First-principles data

DFT-PBE predicts that CeIrIn [P-62m] has a modulus of rigidity (G) of 33.2 GPa and a modulus of elasticity of 91 GPa.
DFT-PBE predicts that ZrNi₂Si₂ [I4/mmm] has a modulus of rigidity (G) of 82 GPa and a modulus of elasticity of 212 GPa.
DFT (r2SCAN) gives SrMnF6 [R-3m] a modulus of rigidity (G) of 28 GPa and a modulus of elasticity of 75 GPa.
DFT (r2SCAN) predicts that NaHg4As3 [R-3m] has a modulus of rigidity (G) of 15 GPa and a modulus of elasticity of 41 GPa.
DFT (r2SCAN) gives GdNb2B6 [P63/mmc] a modulus of rigidity (G) of 202 GPa and a modulus of elasticity of 475 GPa.
DFT (r2SCAN) gives Zr₂BS MAX phase (nonmagnetic calculation) a modulus of rigidity (G) of 107 GPa and a modulus of elasticity of 259 GPa.
r2SCAN+rVV10 predicts that K2V4O11 [C2/m] has a modulus of rigidity (G) of 36 GPa and a modulus of elasticity of 92 GPa.
DFT (r2SCAN) gives Li₃ScCl₆ [C2/m] a modulus of rigidity (G) of 16 GPa and a modulus of elasticity of 39 GPa.